Computed values

Calculations on HfSnS3 (Pnma) with r2SCAN+rVV10 yield a shear modulus of 21 GPa and an elastic modulus of 53 GPa.
With r2SCAN+rVV10, we obtain for TlTiS4 (P21/c) a shear modulus of 12 GPa and an elastic modulus of 30 GPa.
With r2SCAN+U, we obtain for FeIrTa2O8 (Cmm2) a shear modulus of 91 GPa and an elastic modulus of 241 GPa.
Calculations on nickel selenate (Cmcm) with r2SCAN+rVV10 yield a shear modulus of 52 GPa and an elastic modulus of 131 GPa.
With DFT-r2SCAN, we obtain for Mg3SnMo6O16 (R-3m) a shear modulus of 62 GPa and an elastic modulus of 161 GPa.
With DFT-r2SCAN, we obtain for Sc2ZrN2 (Immm) a shear modulus of 108 GPa and an elastic modulus of 266 GPa.
Calculations on Ba2CaCrO6 (P21/m) with r2SCAN+U yield a shear modulus of 22 GPa and an elastic modulus of 56 GPa.
Calculations on HgZn2GaAsSe3 (Pmm2) with r2SCAN+rVV10 yield a shear modulus of 27 GPa and an elastic modulus of 72 GPa.